Calculated properties

crystal  symmetry  system  functional  remark  defect formation enthalpy ΔH_f [eV]
Cu3ScY2  P4/mmm  neutral V_Y, 24-atom host supercell, chemical potentials taken from the elemental phases  OFR2  doubtful: it includes the strain energy of another functional's geometry  2.1